With ωB97M-V/SMD//B3LYP-D4 with no outer waters, we obtain for the aqueous conversion of [Hf(NH2O)(OH)(H2O)5]²⁺ (distorted dodecahedral, singlet, ligand bound by 1 O on N and 1 amine N) to [Hf(NH2OH)(OH)2(H2O)3]²⁺ (octahedral, singlet, ligand bound by 1 O on N, protonated at amine N) (balanced by liquid water; ligand, in any protonation state: hydroxylamine) (remark: not checked against measurements) a standard Gibbs energy change at 25 °C of -1.5 kJ/mol.
Calculations on the octahedral-to-trigonal-bipyramidal conversion of singlet [SiF5(H2O)]⁻ into singlet [SiF5]⁻ in water (equation balanced using liquid H2O) with ωB97M-V/SMD//B3LYP-D4 with 12 explicit outer waters and a learned potential's vibrations (remark: not checked against measurements; unsure by about 10 kJ/mol) yield a standard Gibbs energy change at 25 °C of 53.0 kJ/mol.
With PBE0-D3(BJ)/SMD//B3LYP-D4 with no outer waters, we obtain for the conversion of singlet distorted octahedral [CrO2Cl2(H2O)2] to singlet trigonal bipyramidal [CrO2Cl2(H2O)] in aqueous solution (equation balanced using liquid H2O) (remark: not checked against measurements) a standard Gibbs energy change at 25 °C of -7.0 kJ/mol.
With r2SCAN-D4/SMD//B3LYP-D4 with no outer waters, we obtain for the aqueous conversion of [Cd(OH)2(H2O)3] (distorted square pyramidal, singlet) to [Cd(OH)2(H2O)] (T-shaped, singlet) (equation balanced using liquid H2O) (remark: not checked against measurements) a standard Gibbs energy change at 25 °C of 2.8 kJ/mol.
Calculations on the aqueous conversion of [TiO(OH)4]²⁻ (distorted square pyramidal, singlet) to [TiO2(OH)2]²⁻ (tetrahedral, singlet) (equation balanced using liquid H2O) with PBE0-D3(BJ)/SMD//B3LYP-D4 with no outer waters (remark: not checked against measurements) yield a standard Gibbs energy change at 25 °C of 13.7 kJ/mol.
Calculations on the aqueous conversion of [Zr(NO3)(OH)3(H2O)2] (distorted octahedral, singlet, ligand bound by 1 O) to [Zr(NO3)(OH)3(H2O)] (octahedral, singlet, ligand bound by 2 O) (balanced by liquid water; ligand, in any protonation state: nitrate) with ωB97M-V/SMD//B3LYP-D4 with no outer waters (remark: not checked against measurements) yield a standard Gibbs energy change at 25 °C of 0.3 kJ/mol.
With ωB97M-V/SMD//B3LYP-D4 with no outer waters, we obtain for the aqueous conversion of [Cu(C4H4O6)(H2O)3] (octahedral, doublet, ligand bound by 1 alcohol OH and 2 carboxyl O, protonated at alcohol O and coordinated alcohol O) to [Cu(C4H4O6)(H2O)4] (square pyramidal, doublet, ligand bound by 1 carboxyl O, protonated at alcohol O ×2) (balanced by liquid water; ligand, in any protonation state: L-tartrate) (remark: not checked against measurements) a standard Gibbs energy change at 25 °C of 18.2 kJ/mol.
With PBE0-D3(BJ)/SMD//B3LYP-D4 with no outer waters, we obtain for the aqueous conversion of [MoO2(C3H4O3)(OH)(H2O)]⁻ (distorted octahedral, singlet, ligand bound by 1 alcohol O and 1 carboxyl O) to [MoO2(C3H5O3)(OH)2]⁻ (octahedral, singlet, ligand bound by 1 alcohol OH and 1 carboxyl O, protonated at coordinated alcohol O) (balanced by liquid water; ligand, in any protonation state: L-lactate) (remark: not checked against measurements) a standard Gibbs energy change at 25 °C of 32.0 kJ/mol.
With LC-ωPBE-D3(BJ)/SMD//B3LYP-D4 with no outer waters, we obtain for the aqueous conversion of [Sn(C6H6O7)(OH)2(H2O)2] (distorted octahedral, singlet, ligand bound by 1 alcohol O and 1 carboxyl O, protonated at carboxyl O ×2) to [Sn(C6H5O7)(OH)(H2O)2] (octahedral, singlet, ligand bound by 1 alcohol O and 2 carboxyl O, protonated at carboxyl O) (balanced by liquid water; ligand, in any protonation state: citrate) (remark: not checked against measurements) a standard Gibbs energy change at 25 °C of -4.9 kJ/mol.
Calculations on the aqueous conversion of [CdCl2(OH)(H2O)2]⁻ (trigonal bipyramidal, singlet) to [CdCl2(OH)(H2O)]⁻ (tetrahedral, singlet) (balanced by liquid water) with r2SCAN-D4/SMD//B3LYP-D4 with no outer waters (remark: not checked against measurements) yield a standard Gibbs energy change at 25 °C of 0.8 kJ/mol.
With PBE0-D3(BJ)/SMD//B3LYP-D4 with no outer waters, we obtain for the aqueous conversion of [Mo(OH)4(H2O)2] (distorted octahedral, triplet) to [MoO(OH)2(H2O)2] (square pyramidal, singlet) (equation balanced using liquid H2O) (remark: not checked against measurements) a standard Gibbs energy change at 25 °C of 26.6 kJ/mol.
With r2SCAN-D4/SMD//B3LYP-D4 with no outer waters, we obtain for the octahedral-to-trigonal-bipyramidal conversion of singlet [GeF5(H2O)]⁻ into singlet [GeF5]⁻ in water (equation balanced using liquid H2O) (remark: not checked against measurements) a standard Gibbs energy change at 25 °C of 20.2 kJ/mol.
With ωB97M-V/SMD//B3LYP-D4 with 12 explicit outer waters and a learned potential's vibrations, we obtain for the aqueous conversion of [TeCl(OH)3(H2O)2] (octahedral, singlet) to [TeCl(OH)3(H2O)] (square pyramidal, singlet) (equation balanced using liquid H2O) (remark: not checked against measurements; unsure by about 10 kJ/mol) a standard Gibbs energy change at 25 °C of 12.0 kJ/mol.
With r2SCAN-D4/SMD//B3LYP-D4 with no outer waters, we obtain for the aqueous conversion of [VO(C2HO4)(OH)(H2O)2]⁺ (distorted octahedral, singlet, ligand bound by 2 carboxyl O, protonated at carboxyl O) to [VO2(C2H2O4)(H2O)3]⁺ (octahedral, singlet, ligand bound by 1 carboxyl O, protonated at carboxyl O ×2) (balanced by liquid water; ligand, in any protonation state: oxalate) (remark: not checked against measurements) a standard Gibbs energy change at 25 °C of 11.3 kJ/mol.
With PBE0-D3(BJ)/SMD//B3LYP-D4 with no outer waters, we obtain for the aqueous conversion of [ZrCl(OH)(H2O)6]²⁺ (dodecahedral, singlet) to [ZrCl(OH)(H2O)5]²⁺ (pentagonal bipyramidal, singlet) (equation balanced using liquid H2O) (remark: not checked against measurements) a standard Gibbs energy change at 25 °C of -10.1 kJ/mol.
With PBE0-D3(BJ)/SMD//B3LYP-D4 with no outer waters, we obtain for the aqueous conversion of [MoO2(C2H5O2)(OH)(H2O)] (distorted octahedral, singlet, ligand bound by 1 alcohol O and 1 alcohol OH, protonated at coordinated alcohol O) to [MoO2(C2H5O2)(OH)] (trigonal bipyramidal, singlet, ligand bound by 1 alcohol O and 1 alcohol OH, protonated at coordinated alcohol O) (balanced by liquid water; ligand, in any protonation state: ethylene glycol) (remark: not checked against measurements) a standard Gibbs energy change at 25 °C of -4.3 kJ/mol.
With LC-ωPBE-D3(BJ)/SMD//B3LYP-D4 with no outer waters, we obtain for the aqueous conversion of [Cu(OH)2(H2O)3] (square pyramidal, doublet) to [Cu(OH)2(H2O)] (T-shaped, doublet) (equation balanced using liquid H2O) (remark: not checked against measurements) a standard Gibbs energy change at 25 °C of 4.4 kJ/mol.
With LC-ωPBE-D3(BJ)/SMD//B3LYP-D4 with no outer waters, we obtain for the aqueous conversion of [Cd(C3H4N2)(H2O)5]²⁺ (octahedral, singlet, ligand bound by 1 ring N, protonated at ring N) to [Cd(C3H4N2)(H2O)6]²⁺ (pentagonal bipyramidal, singlet, ligand bound by 1 ring N, protonated at ring N) (balanced by liquid water; ligand, in any protonation state: pyrazole) (remark: not checked against measurements) a standard Gibbs energy change at 25 °C of 13.9 kJ/mol.
With PBE0-D3(BJ)/SMD//B3LYP-D4 with no outer waters, we obtain for the aqueous conversion of [Zn(CHO2)(H2O)5]⁺ (octahedral, singlet, ligand bound by 1 carboxyl O) to [Zn(CHO2)(H2O)4]⁺ (octahedral, singlet, ligand bound by 2 carboxyl O) (balanced by liquid water; ligand, in any protonation state: formate) (remark: not checked against measurements) a standard Gibbs energy change at 25 °C of 5.1 kJ/mol.
Calculations on the aqueous conversion of [Hg(OH)(H2O)2]⁺ (distorted T-shaped, singlet) to [Hg(OH)(H2O)]⁺ (linear, singlet) (equation balanced using liquid H2O) with LC-ωPBE-D3(BJ)/SMD//B3LYP-D4 with no outer waters (remark: not checked against measurements) yield a standard Gibbs energy change at 25 °C of -1.1 kJ/mol.
With ωB97M-V/SMD//B3LYP-D4 with no outer waters, we obtain for the aqueous conversion of [In(H3SiO4)(OH)(H2O)4]⁺ (octahedral, singlet, ligand bound by 1 O, protonated at O ×3) to [In(H3SiO4)(OH)(H2O)3]⁺ (square pyramidal, singlet, ligand bound by 1 O, protonated at O ×3) (balanced by liquid water; ligand, in any protonation state: silicate) (remark: not checked against measurements) a standard Gibbs energy change at 25 °C of 19.5 kJ/mol.
Calculations on the aqueous conversion of [Zn(C8H4O4)(H2O)5] (octahedral, singlet, ligand bound by 1 carboxyl O) to [Zn(C8H4O4)(H2O)3] (trigonal bipyramidal, singlet, ligand bound by 2 carboxyl O) (balanced by liquid water; ligand, in any protonation state: phthalate) with ωB97M-V/SMD//B3LYP-D4 with no outer waters (remark: not checked against measurements) yield a standard Gibbs energy change at 25 °C of 2.0 kJ/mol.
Calculations on the aqueous conversion of [Cu(HO2)3(H2O)]⁻ (square planar, doublet, ligand bound by 3 O, protonated at O ×3) to [Cu(HO2)2(H2O2)(OH)(H2O)]⁻ (square pyramidal, doublet, ligand bound by 2 O and 1 OH, protonated at O ×3 and coordinated O) (balanced by liquid water; ligand, in any protonation state: peroxide) with r2SCAN-D4/SMD//B3LYP-D4 with no outer waters (remark: not checked against measurements) yield a standard Gibbs energy change at 25 °C of 22.4 kJ/mol.
Calculations on the aqueous conversion of [Sb(C4H3O6)(OH)]⁻ (distorted trigonal pyramidal, singlet, ligand bound by 1 alcohol O and 1 carboxyl O, protonated at alcohol O) to [Sb(C4H3O6)(OH)(H2O)]⁻ (seesaw, singlet, ligand bound by 1 alcohol O and 1 carboxyl O, protonated at alcohol O) (balanced by liquid water; ligand, in any protonation state: L-tartrate) with PBE0-D3(BJ)/SMD//B3LYP-D4 with no outer waters (remark: not checked against measurements) yield a standard Gibbs energy change at 25 °C of 7.4 kJ/mol.